Crystal & Symmetry & Functional & Remark & Result \\
\hline
AlGeSe & R$\bar{3}$m, no. 166 & r2SCAN+D4 & - & atomic volume 24 Å^3/atom \\
10^20.28 cm⁻³ Ga-doped germanium grown at a temperature of 800 °C & - & VASP (PBEsol with hybrid band edges) & - & log₁₀(p/cm⁻³) 20.28; acceptor ionization energy 0.00817 eV; log₁₀(compensating charge density/cm⁻³) 14.08; log10 concentration at the solubility limit (at./cm³) 20.58 \\
Lu$_3$Y$_2$Pt$_2$In & I4cm, no. 108 & r²SCAN & - & maximum local moment m$_{max}$ 0.04 Bohr magnetons; J$_s$ 0.03 T; magnitude of the spin polarization at the Fermi level 7 % \\
Sr$_2$(CN$_2$)Cl$_2$ & C2/m, no. 12 & r²SCAN & - & stabilisation energy of the self-trapped hole relative to the delocalised hole 0.67 eV; depth of the in-gap state of the self-trapped hole 1.55 eV \\
silicon containing 10^19.6 gallium atoms per cm³ as grown in a 10^0 bar hydrogen ambient at 1200 °C & - & VASP (PBEsol) & - & log₁₀(p/cm⁻³) 19.60; acceptor ionization energy 0.0362 eV; dopant supersaturation -0.274 eV \\
KTa2AsS2 & P63/mmc & r2SCAN+rVV10 & - & magnetic moment 0.0 μB per atom \\
Ca$_3$CoScO$_6$ & R$\bar{3}$c, no. 167 & r2SCAN+U (on a learned potential's structures, which DFT didn't relax again where its forces were small, with any size correction from that potential's own relaxations) & - & Cu interstitial migration barrier 0.67 eV \\
layer of AlInAs$_2$ on +0%-strained GaInAs$_2$, starting with the cation plane & - & our DFT code (PBE) & positive if it keeps its carrier in the second material & VBO 0.207 eV; conduction band offset (CBO) 0.590 eV \\
strained GaInSb$_2$ with ε = −1.7% & - & golden rule on k·p from HSE with spin-orbit coupling, exact exchange interpolated by composition & - & bimolecular radiative recombination coefficient B 1.47 10⁻¹⁰ cm³/s \\
triclinic strontium pyrovanadate & - & r²SCAN & - & formation enthalpy -3.0 eV atom⁻¹ \\
Σ5(100) twist GB in Ni with co-segregated Cl and S & - & our DFT code (PBE) & - & specific grain-boundary energy -0.484 J m⁻²; GB segregation energy -1.54 eV per solute; embrittling energy 2.44 eV per solute \\
NV defect in diamond (charge state −1, back Si, 0.555% C-13, 10% Si-29) with strain components (+0.5, +0.5, 0) in percent & - & r2SCAN broken-symmetry total energies & - & ΔE$_{ST}$ (singlet minus triplet) 0.25 eV \\
SrCd$_2$Br$_6$ & Pbcn, no. 60 & rev-vdW-DF2 & - & formation enthalpy -1.3 eV atom⁻¹ \\
ordered CsTe$_{0.5}$S$_{1.5}$ & Pnma, no. 62 & HSE & - & calculated band gap E$_g$ 3.3 eV \\
TlBiO$_2$ & C2/c, no. 15 & r²SCAN & - & atomic volume 22 Å^3/atom \\
LiSiBO$_4$ & C222$_1$, no. 20 & r²SCAN & - & optical permittivity ε$_{opt}$ 2.60; lowest optical phonon frequency ω$_{opt}$(Γ) 137 1/cm; maximum zone-center phonon frequency with LO-TO splitting 1195 1/cm \\